Simulation summary

formula & space group & functional & remark & energy of mixing from ScSi2 and ScGa2 in the Cmcm structure [meV/atom] \\
\hline
monoclinic Sc$_4$Ga$_5$Si$_3$ & Cm & GGA-PBEsol & doubtful: the cell and its end members may not have kept one structure & 38.66 \\